compound, system, functional, remark, result
"polar orthorhombic (Pca21) ZrO2 with Ce on 6.25% of the cation sites, with the dopants filling adjacent cation planes in turn, normal to the polar phase's b axis", "stress-free, Zr30Ce2O64 cell, lowest unconstrained path found for polarization reversal in 32 formula units", HSE06 on r2SCAN+rVV10 geometries, -, calculated band gap (at the transition state) 4.1 eV
polar Pca2₁ HfO₂ with cation-site fractions of 3.12% Y and 3.12% Ta, "relaxed lattice parameters and positions (zero stress), one Hf₃₀YTaO₆₄ SQS, no configurational averaging", HSE06 on r2SCAN+rVV10 geometries, not checked against measurements, calculated band gap (counting any defect levels) 5.4 eV
"P42/nmc-phase HfO₂ with 12.5% Gd and 6.25% Ti cation substitution, compensated by vacancies on 3.12% of the O sites", "relaxed lattice parameters and positions (zero stress), one Hf₂₆Gd₄Ti₂O₆₂ SQS, no configurational averaging", HSE06 on r2SCAN+rVV10 geometries, "not checked against measurements; the tetragonal cell is distorted, and is tetragonal only on average; nearer to cubic than to tetragonal; 4f levels left out", calculated band gap (counting any defect levels) 4.7 eV
"Ti-doped layered hexagonal Al₀.₆₇Sc₀.₃₃N with charge-compensating cation vacancies (Ti on 12.5%, vacancies on 4.17% of cation sites), layers held flat", "relaxed lattice parameters and positions (zero stress), one Al₂₄Sc₁₆Ti₆N₄₈ SQS, no configurational averaging", PBEsol, the same calculation in HSE06 missed its lab check, calculated band gap (counting any defect levels) 1.1 eV
aluminum-doped tetragonal HfO₂ (space group P42/nmc) with Al on 6.25% of its cation sites and compensating vacancies on 1.56% of its O sites, "+3% biaxial strain relative to the polar phase's (001) plane, lowest-energy orientation for this phase, one Hf₃₀Al₂O₆₃ SQS cell", LDA, "not checked against measurements; the tetragonal cell is distorted, and is tetragonal only on average", calculated band gap (counting any defect levels) 4.1 eV
non-polar orthorhombic (Pbcn) HfO2 with Sc on 3.12% of the cation sites and F on 1.56% of the anion sites, "stress-free, one quasi-random Hf31ScO63F cell", PBEsol, not checked against measurements, calculated band gap (counting any defect levels) 4.7 eV
perovskite SrTiO3 with 5 Sn for Ti in 8 formula units, "one quasi-random cell, stress-free, space group P1", LDA, not checked against measurements, calculated band gap 2.8 eV
superlattice built from repeated rutile TiO₂/GeO₂ (100) bilayers, "2 and 1 cation planes in turn, stress-free, space group Pnnm", HSE06 on r2SCAN+rVV10 geometries, not checked against measurements, calculated band gap 3.3 eV